compound  symmetry  system  theory  remark  result
MgO2 (magnesium peroxide)  R-3m, No. 166  -  DFT (PBEsol)  -  V/N 10 Å3/atom
(010)-oriented Ni3In2Bi2 surface  C2/m, No. 12  film thickness 10.4 Å  DFT (PBE)  -  work function φ 4.2 eV
Sb (antimony)  -  (11-20) thin film, ≈11 Å thick, Sb → As substitution at the outermost Sb sites  DFT (PBEsol)  -  ionisation energy 4.9 eV
Ga3Al2BAsSb5  P1, No. 1  neutral native B interstitial (B_i), pure-element reservoirs, 24-atom supercell  SevenNet-0+D3(BJ) (machine-learned potential)  -  ΔE_f 1.4 eV
(110)-oriented Fe2PtPd surface  Pmmm, No. 47  film thickness 8.7 Å  PET-OMat-S (machine-learned potential)  -  surface energy 1.7 J/m2
Y2Sc3N5  C2/m, No. 12  neutral antisite N on the Sc sublattice (N_Sc) (site 2 of 2), pure-element reservoirs, 30-atom supercell  r2SCAN meta-GGA  -  ΔE_f 9.2 eV
PtPdCo2Si2Ge2  Pm, No. 6  -  LAK  -  density of electronic states g(E) within roughly 0.4 eV on either side of the Fermi level 0.246 states/eV per atom
HfZrCu  I4mm, No. 107  -  DFT (PBEsol)  -  bulk elastic modulus 124 GPa
IrAl  P3m1, No. 156  neutral vacant Ir site (Va_Ir) (site 2 of 4), 32-atom supercell at -3% equibiaxial strain parallel to (0001), Al-rich growth conditions  DFT (PBE)  -  ΔE_f 0.4 eV
cinnabar mercury telluride  -  Bi replacing Te (Bi_Te), site fraction 1/12  DFT (PBEsol)  -  a-axis lattice constant 4.513 Å; unit-cell edge length c 10.19 Å; average nearest-neighbor distance at the 4-coordinate dopant site 2.916 Å; change in cell volume per atom -0.177 %
TaSe2 (tantalum diselenide)  -  isolated sheet  revPBE  doubtful  density of electronic states g(E) within roughly 0.4 eV on either side of the Fermi level 0.465 states/eV per atom
Sb2Te3  -  sheet  DFT (PBE)  -  electron affinity 4.4 eV
NbGe2 (niobium digermanide)  I4/mmm, No. 139  (001) face, film thickness 8.5 Å  SevenNet-0 (machine-learned potential)  -  surface energy 0.7 J/m2
(110)-oriented L10 NiPt surface  -  film thickness 11.5 Å  SevenNet-l3i5 (machine-learned potential)  -  surface energy 2.0 J/m2
1T-tin diselenide  -  isolated sheet, N = 3 layers  PBEsol+D3(BJ)  -  ionisation energy 5.9 eV
pyrite-type nickel disulfide  -  Se replacing S (Se_S), x_Se = 12.5%  r2SCAN meta-GGA  -  density of electronic states g(E) within roughly 0.4 eV on either side of the Fermi level 0.729 states/eV per atom